crystal & symmetry & experiment & theory & result \\
\hline
Cu3N & Pm-3m & Cu3N (Pm-3m): smallest direct gap 1.9 eV (direct Tauc gap, N-rich film sputtered in N2+Ar at 5.0 Pa, surface oxidised, transmission) & SCAN & theoretical direct gap E_g^dir 0.80 eV \\
CrCl2 & Pnnm & ordered moment 3.86 μB (distorted rutile, for Cr) & r2SCAN-L & spin moment of chromium 3.35 μB \\